Computed values

1. beta-Ga₂O₃ (space group C2/m), S dopant on an O site (S_{O}), defect charge +2, O site with CN = 3, C1 point symmetry: PBEsol at r2SCAN's lattice S–O bond length at the defect 1.695 Å